Calculated properties

Pt3VSSe7 (Pm, #6), neutral Se-on-Pt antisite (site 3 of 3), 24-site supercell | r²SCAN | electronic DOS in a window of about ±0.4 eV centered on the Fermi energy 0.341 states/eV per atom | spin polarisation in the vicinity of the Fermi level 41.17 % | net magnetic moment of the simulation cell (spin only) 3.13 μB | highest spin moment of any atom 1.675 μB
L12 GaFe3, substitutional Nb on the Ga site, sublattice concentration 1/8 | PBEsol | electronic DOS in a window of about ±0.4 eV centered on the Fermi energy 0.777 states/eV per atom | spin polarisation in the vicinity of the Fermi level -30.18 % | net magnetic moment of the simulation cell (spin only) 52.53 μB | highest spin moment of any atom 2.280 μB
La2Ni3Zn5 intermetallic (P-4m2, #115), neutral missing Ni atom (5-fold site), 30-site supercell | LDA | electronic DOS in a window of about ±0.4 eV centered on the Fermi energy 0.673 states/eV per atom
ordered Sn0.5Ge0.1875Si0.3125 (Pm, #6) | PBEsol | electronic DOS in a window of about ±0.4 eV centered on the Fermi energy 0.132 states/eV per atom